Calculated properties

r²SCAN+rVV10 run on amorphous TeO2, reaction Te-O + HF → Te-F + H-O of one molecule with one Te-O bond, at one 2.13 Å bond picked for a low transition state, with the attacked Te bonded to 4 O, and the leaving O to 2 Te at an angle of 112° to the bond, in the product (remark: a learned potential made the glass; the molecule splits at another bond first) finished: internuclear distance r between the attacked tellurium and the leaving oxygen = 3.24 angstrom, Te–F distance (attacked atom to the molecule's F) = 2.19 angstrom, distance of the transferred hydrogen atom from the molecule's fluorine atom = 1.69 angstrom, distance of the transferred hydrogen atom from the leaving oxygen atom = 0.99 angstrom